Simulation summary

Ag2BaGeSe4 [I222] was studied in r2SCAN+rVV10, where its net spin moment equals 0.00 μB/atom.